rhombohedral MoGd3O6 (R-3)
functional: DFT (PBEsol)
remark: doubtful
D_calc: 7.758 g/cc
mean nearest-neighbour (NN) spacing: 2.148 Å
unit-cell edge length a: 9.637 Å
c-axis lattice parameter: 10.60 Å
average nearest-neighbor distance at the 6-coordinate Gd site: 2.305 Å

NaHClBr (Cm), +1.5% biaxial strain in the (100) plane
functional: DFT (r2SCAN)
remark: doubtful: two programs disagree under PBEsol
shortest Cl–neighbor distance in the first coordination shell: 1.427 Å
distance from chlorine to the furthest atom in its first coordination sphere: 1.427 Å

rhombohedral Tl3PS3 (R3m)
functional: DFT (PBEsol)
C13: 21.18 GPa
C33: 40.40 GPa
C44: 3.84 GPa
ν_VRH: 0.445
isotropic aggregate V_P: 2.076 km/s

tetragonal Sr4Sb2O (I4mm)
functional: DFT (PBEsol)
remark: doubtful
mean electronic dielectric constant ε_∞: 8.688
orientationally averaged refractive index in the long-wavelength limit: 2.947

SrCa3O4 (Pm-3m), +2% biaxial strain in the (001) plane
functional: rigid-ion Morse (force field)
E_strain: 8.492 meV atom⁻¹
average of the two in-plane principal stresses (tension taken as positive): 4.426 GPa

tetragonal PdRh2Nb (P4/mmm)
functional: hybrid DFT (HSE06)
lowest zone-center optical phonon frequency (negative if imaginary): 97.25 1/cm

tetragonal La2Sr3O5Te (P4/mmm)
functional: SevenNet-l3i5 (machine-learned potential)
remark: doubtful: it relaxed to a cell whose proportions differ from the given one's by over 8%
lowest zone-center optical phonon frequency (negative if imaginary): -194.4 1/cm

trigonal ordered Ga0.625In0.375N (P3m1)
functional: DFT (PBEsol)
calculated band gap E_g: 0.34 eV